Calculated properties

When VRu (Pm-3m) is measured, the band gap is 0 eV (CsCl type, a metal, no gap). At the PBEsol level, B2 VRu [Pm-3m] shows a calculated band gap of 0.00 eV.
At the GW (G0W0 from PBE) level, BeSO₄ (beryllium sulfate) [I4̄] shows a calculated band gap of 10.33 eV.